First-principles data

HISS predicts that Ga$_3$Hf$_4$SiTa$_4$ in P2, #3 (remark: doubtful: it includes the strain energy of another functional's geometry) has a formation energy referenced to the Ima2 phases of HfTaGa and HfTaSi of -5.297 meV atom⁻¹. r²SCAN+SOC gives Hf2Ta2GaSi in C2 (remark: doubtful: it includes the strain energy of another functional's geometry) a formation energy referenced to the Ima2 phases of HfTaGa and HfTaSi of -1.632 meV atom⁻¹.